First-principles data

Crystal, Space group, System, Method, Result
CuSbSe, "Pnma, orthorhombic", -, DFT (r2SCAN), bulk modulus 58 GPa
Ba₅Ge₃O, "P4/ncc, tetragonal", -, r2SCAN+rVV10, shear modulus 18 GPa; Young's modulus 43 GPa
PrErO₃, "Pnma, orthorhombic", H in an interstitial position (Hᵢ), "the study of a defect (r2SCAN, against HSE06's band edges)", "defect's formation energy in mid-gap, under the growth that favours it 1.27 eV"
Ni₃Cu₂, "I4/mmm, tetragonal", -, DFT (r2SCAN), volume 10.9 Å³ per atom